Crystal; Space group; System; Theory; Remark; Result
ferroelectric orthorhombic hafnium dioxide; -; Mg-on-Hf substitution adjacent to a Ta-on-Hf substitution, charge -2, spin 1/2, about C1 symmetry, nucleus: Hf with 7 O at 2.05 to 2.25 Å, 3.56 Å from the atom with the most spin; DD-PBE0 on HSE06 geometries; the electron may be partly the host's own; integrated spin magnetization in the atom's Voronoi volume 0.003 electrons
4H-carborundum; P6₃mc; B-on-C substitution adjacent to a P-on-Si substitution, 4H polytype, charge +1, spin 1/2, on the quasi-cubic site of C and the quasi-cubic site of Si, about C1 symmetry, nucleus: P with 3 C at 1.82 Å and 1 B at 1.87 Å, part of the defect, 1.87 Å from the atom with the most spin; HSE06; -; "integrated spin magnetization in the atom's Voronoi volume 0.005 electrons; site-projected net spin of s character (PAW sphere) -0.002 electrons; l = 1 component of the spin population in the atom's PAW sphere -0.008 electrons; d-orbital spin population in the atom's PAW sphere 0.010 electrons"